Task: estimate the TASK result for C_i near SiO2/4H-SiC on the polar (0001) and (0001̄) faces (model 3) (0.6 Å into amorphous SiO2 from interface 2, C face (000-1) of 4H-SiC against SiO2, bonded to 1 C + 1 O at charge +2 and to 1 C + 1 H + 1 O + 1 Si at charge -2) (remark: one site in one model; includes a wider rearrangement of the stack; the same calculation in HSE06 missed its lab check).
Answer: +2/0 trap level above the valence band edge of 4H-SiC 0.54 eV